1. Co2NiSn [P4/mmm]: PBEsol+SOC net magnetic moment μ 0.53 μB per atom
2. LuCo [Pm-3m]: r2SCAN meta-GGA net magnetic moment μ 0.21 μB per atom
3. L12 Fe3Ga, -2.25% uniaxial deformation along [111], cell otherwise fixed: r2SCAN+rVV10 net magnetic moment μ 1.79 μB per atom
4. Ca4RuO6 [R-3c], -0.8% uniaxial strain along [0001]: HSE06 hybrid DFT net magnetic moment μ 0.18 μB per atom
5. RuAgCo [Pmm2]: vdW-DF2 net magnetic moment μ 0.63 μB per atom
6. MgTi3Fe4 [R-3m]: r2SCAN meta-GGA (remark: doubtful) net magnetic moment μ 0.55 μB per atom
7. TiAu2 [I4/mmm], +1.5% biaxial strain in the (110) plane: AM05 (remark: doubtful: the smearing may have much effect on the result) net magnetic moment μ 0.09 μB per atom
8. MnPt2 [Pnma]: BEEF-vdW net magnetic moment μ 0.00 μB per atom